Computed values

Crystal & System & Theory & Mean bond length from Mo to the ligand's phenolic O [Å] & Mean molybdenum–ring nitrogen bond length [Å] & Mean Mo–O(oxido) bond length [Å] & Average Mo–O(hydroxide) bond length [Å] & no. of H-bonds donated to outer H₂O & Count of accepted hydrogen bonds from outer-sphere water \\
\hline
aqueous [MoO3(C9H6NO)(OH)]²⁻ & octahedral, singlet, ligand bound by 1 phenolic O and 1 ring N; ligand, in any protonation state: 8-hydroxyquinolinate & B3LYP-D4/C-PCM with 12 explicit outer waters & 2.213 & 2.345 & 1.758 & 2.132 & 1 & 8 \\